Q: What does r2SCAN+U give for triclinic MgNb4VO12 in P1, no. 1?
A: The cell volume per atom is 12.1 Å3/atom.

Q: What does ensemble Monte Carlo (on r2SCAN's valleys corrected by HSE06, with an input set by hand) give for trigonal GaAlN2 in P3m1, no. 156 (bands: hse06, direction: fastest, kelvin: 300, field: 100, length: 50, height: 2.29) (remark: with an input chosen by hand)?
A: The average electron transit velocity for the first 50 nm traveled in a 100 kV/cm field is 1.89 10⁷ cm/s and the longitudinal electron mobility (∥ E, Monte Carlo) is 1500 cm²/(V s).

Task: estimate the r2SCAN meta-GGA result for hexagonal Zr2Fe3Ge in P63/mmc, no. 194.
Answer: E_form -0.39 eV atom⁻¹

Q: What does r2SCAN+rVV10 give for the (010) surface of Na2AsTe2 in P212121?
A: The ionisation energy is 4.80 eV.